Within DFT (r2SCAN), the (0 0 1) surface of cadmium thallium bismuth arsenide (Cd4TlBiAs4) (P2/m, monoclinic) is found to have a specific surface energy of 0.3 J/m^2.
radium silver fluoride (RaAg2F8) (I-4, tetragonal) was studied in DFT (r2SCAN), where its heat of formation equals -2.1 eV atom⁻¹.
manganese arsenide (Mn3As) (Cmcm, orthorhombic) was studied in r²SCAN+rVV10, where its net magnetic moment μ equals 0.0 μB per atom.
Within r²SCAN+U+rVV10, Mg3Co9Si16O39(CN)F9 (P1, triclinic) (remark: the magnetic order is undecided) is found to have a net magnetic moment μ of 0.3 μB per atom.
copper niobium oxide (Cu2NbO3) (Pca21, orthorhombic) was studied in DFT (r2SCAN) (remark: the magnetic order is undecided), where its maximum local magnetic moment equals 0.65 μB, its saturation magnetization equals 0.05 T, its magnitude of the spin polarization at the Fermi level equals 56 % and its lowest energy among non-FM spin configurations, referenced to FM equals 1 meV per magnetic atom.
Within r²SCAN+rVV10, nickel gallium antimonide (NiGa2Sb3) (P21/m, monoclinic) is found to have a ρ_calc of 6.82 g/cm^3, a formation energy ΔE_cp relative to the most competing phases of 73 meV/atom, a cohesive energy of 3.39 eV atom⁻¹ and a Fermi-level density of states of 0.23 per eV per atom.
Within r²SCAN+U+rVV10, Cr3Si4O12 (P1, triclinic) is found to have a volume per atom of 12 A^3/atom.
tantalum niobium telluride (TaNb2Te5) (P63/mmc, hexagonal) was studied in r²SCAN+rVV10, where its volume per atom equals 26 A^3/atom.